First-principles data

Crystal	Symmetry	Functional	Heat of formation [eV per atom]
W10NiC10 (tungsten nickel carbide)	P3m1, no. 156	r2SCAN	-0.1
intermetallic Sr2Pt2Zn	Immm, no. 71	PBE	-0.8